With r2SCAN+rVV10, we obtain for a free-standing (011) film of 8 cation layers cut from polar orthorhombic (Pca21) ZrO2 (polar axis c, in-plane lattice relaxed, with areas as cut, with 1 × (OH⁻ added on the positive face and H⁺ added on the negative face) per 38 Å² cell) (remark: not checked against measurements) an interplanar spacing of cation planes 1 and 2, indexed from the surface the polarization points toward of 1.390 Å, an interplanar spacing of cation planes 2 and 3, indexed from the surface the polarization points toward of 2.008 Å, an interplanar spacing of cation planes 3 and 4, indexed from the surface the polarization points toward of 1.756 Å, an interplanar spacing of cation planes 4 and 5, indexed from the surface the polarization points toward of 1.851 Å, an interplanar spacing of cation planes 5 and 6, indexed from the surface the polarization points toward of 1.771 Å and an interplanar spacing of cation planes 6 and 7, indexed from the surface the polarization points toward of 1.891 Å.